Crystal, Symmetry, Theory, Shortest Rh–Ga bond length [Å], Shortest Rh–Mo bond length [Å]
GaMoRh2, No. 123, DFT (r2SCAN), 2.59, 2.73